Computed values

Pt5Al (space group C2/m, No. 12), Cu replacing Pt (site 2 of 3), on 1 of 30 sublattice sites by hybrid DFT (HSE06) → DOS within ~0.4 eV of EF 0.557 states/eV per atom
Zr3Co2PtAl3 (space group P-62m, No. 189) by hybrid DFT (HSE06) (remark: doubtful: it relaxed to a cell whose proportions differ from the given one's by over 8%) → DOS within ~0.4 eV of EF 0.264 states/eV per atom
ZrNi5Pt3 (space group Imm2) by DFT (PBEsol) → DOS within ~0.4 eV of EF 1.188 states/eV per atom, spin polarisation near the Fermi level -29.99 %, maximum atom-resolved spin moment 0.481 μ_B, enthalpy of mixing ΔH_mix from the I4/mmm end members ZrPt8 and ZrNi8 -45.77 meV/atom
YScCTe (space group P6_3mc, No. 186), neutral Te vacancy, supercell of 32 atoms by AM05 → DOS within ~0.4 eV of EF 0.378 states/eV per atom
Ag5In (space group R3m, No. 160) by hybrid DFT (HSE06) (remark: doubtful) → DOS within ~0.4 eV of EF 0.209 states/eV per atom
Nb6CN5 (space group P-6m2, No. 187), Bi replacing Nb (site 1 of 3), on 1 of 24 sublattice sites by DFT (r2SCAN) → DOS within ~0.4 eV of EF 0.276 states/eV per atom
Ca2Pd3AuGa4 (space group P-4m2, No. 115) by HISS → DOS within ~0.4 eV of EF 0.415 states/eV per atom
BaSrMgTaO6 (space group F-43m, No. 216), neutral O vacancy, supercell of 40 atoms by hybrid DFT (HSE06) → DOS within ~0.4 eV of EF 0.414 states/eV per atom